Computed values

[HSE06 hybrid DFT] HfRh4Zn2Ga (space group P4/mmm): calculated band gap = 0.00 eV
[PET-OMat-S (machine-learned potential)] Ge7SSe5Te (space group R3m): frequency of the lowest Γ-point optical mode (negative values denote imaginary frequencies) = 26.86 cm⁻¹, mean κ_lat (T = 300 K) = 1.633 W/(m·K), κL (⊥ c, 300 K) = 1.996 W/(m·K), c-axis component of the lattice thermal conductivity tensor at 300 K = 0.908 W/(m·K), directionally averaged lattice thermal conductivity at 300 K without isotope scattering = 1.652 W/(m·K)
[DFT (PBEsol)] TiS2 (space group Pca2_1): frequency of the lowest Γ-point optical mode (negative values denote imaginary frequencies) = 105.5 cm⁻¹
[r2SCAN meta-GGA] Ga2PBi (space group P3m1) (remark: without LO-TO splitting): highest Γ-point phonon frequency = 333 cm⁻¹
[optB88-vdW] CuZn2GaTe4 (space group I-42m), +1.6% biaxial strain in the (100) plane: calculated minimum direct band gap = 0.354 eV
[r2SCAN meta-GGA] Li2S (space group Pnma): calculated band gap = 4.54 eV
[r2SCAN meta-GGA] ZrAgGa2 (space group P4/mmm), at 4.5 GPa: volume = 16.9 Å3/atom
[HSE06 hybrid DFT] MgHf2Au3 (space group P4/mmm): E_f = -0.47 eV/atom
[HSE06 hybrid DFT] RbMg4P2As (space group P4/mmm), +2.4% uniaxial strain along [100]: lattice parameter c = 10.41 Å, volumetric mass density = 2.587 g/cm^3, average distance from each atom to its closest neighbor = 2.731 Å, shortest As nearest-neighbour distance = 2.770 Å, longest As–X distance (X = first-shell neighbor) = 2.797 Å, mean lateral strain ε_lat = -0.331 %
[HSE12s] AgAl5 (space group C2/m): volume = 16.6 Å3/atom
[optB86b-vdW] NbMoSeTe3 (space group P3m1), +1.5% biaxial strain in the (0001) plane (remark: doubtful: a missing or small moment may come from starting with too little spin, or none): largest local magnetic moment (spin contribution) = 0.031 μ_B
[r2SCAN meta-GGA] LaHfAu2Ga2 (space group P-6m2): volumetric mass density = 11.29 g/cm^3, average distance from each atom to its closest neighbor = 2.762 Å, a-axis length = 4.458 Å, lattice parameter c = 7.273 Å, average La-site bond length (14 nearest neighbors) = 3.403 Å